DFT results

Within DFT-r2SCAN, an O atom (bonded to 3 In and 1 Zn; to 2 In and 1 Zn without the defect; 3.29 Å from the defect) at interstitial H (charge -1; as H on metal; nearest metals Zn at 1.6 Å, In at 2.0 Å, Ga at 2.9 Å, Ga at 3.1 Å and In at 3.3 Å) in low-density a-InGaZnO$_{4}$ model with ρ = 5.24 g·cm⁻³ (remark: such values missed their lab check; a learned potential made the glass; usually not the lowest form at this charge) is found to have a quadrupole coupling C_Q of ¹⁷O of -3.41 MHz and a field-gradient asymmetry η of 0.67.